Task: estimate the LDA (VWN) result for CsCl-type ZrCu (-3% (111) biaxial strain).
Answer: near-Fermi-level density of states (DOS, window half-width ≈ 0.2 eV) 1.367 states/eV per atom, ⟨v_F⟩ 3.001 10⁵ m/s and maximum atom-resolved spin moment 0.000 μ_B

Q: What does GGA-PBE give for Cr (Im-3m) (remark: doubtful)?
A: The a-axis lattice constant is 2.845 angstrom, the crystal density is 7.496 g/cm^3 and the average nearest-neighbor distance is 2.464 angstrom.
In experiments on it, a = 2.885 Å (bcc) and the density is 7.2 g/cm³ (bcc, 293 K).